Q: What does WC give for the MoMn (010) surface [Cmmm] (thickness t = 4.2 Å)?
A: The DOS near EF (about ±0.2 eV) is 1.411 states/eV per atom, the spin polarisation of the electronic states near the Fermi level is 3.83 % and the largest atomic spin magnetic moment is 1.528 μ_B.

Q: What does CHGNet 0.3.0 (machine-learned potential) give for the (11-20) surface of ZrRuN2 [R-3m] (5.0 Å film)?
A: The surface energy γ is 0.59 J/m^2.